Simulation summary

adsorbed AlH3I + adsorbed Cu → adsorbed AlH2I + adsorbed CuH on Al-terminated θ-CuAl2(001) was studied in rev-vdW-DF2 (remark: this method missed its lab check; the surface itself rearranges), where its energy barrier measured from the isolated adsorbed reactants equals 0.28 eV.
Within r2SCAN + defect scattering theory, Al-site Hf in AlRu (Pm-3m, #221) (remark: not checked against measurements) is found to have a specific residual resistivity (dilute limit) of 3.62 μΩ cm per at.%.
Ni-doped polar orthorhombic Hf0.5Zr0.5O2 (Pca2₁) with Ni on 6.25% of cation sites and charge-compensating vacancies on 3.12% of O sites (fully relaxed (zero stress), one Hf15Zr15Ni2O62 SQS realization, single ferroelectric domain, Voigt axes 1 ∥ long lattice vector and 3 ∥ P counted from fluorite) was studied in r2SCAN+rVV10 (remark: not checked against measurements), where its piezo coefficient d33 equals -1.1 pm/V, its piezo coefficient d31 equals -0.7 pm/V, its piezo coefficient d32 equals -2.5 pm/V, its piezo coefficient d15 equals -0.5 pm/V, its piezo coefficient d24 equals 9.1 pm/V and its thin-film piezoelectric coefficient d33,f along c, substrate-clamped equals -2.15 pm/V.
Within optB88-vdW//rev-vdW-DF2, the CH2CNC* fragmentation step giving CH2C* + CN* on an Rh(111) slab (remark: not checked against measurements) is found to have a ΔE of reaction with adsorbates at infinite separation of -0.47 eV.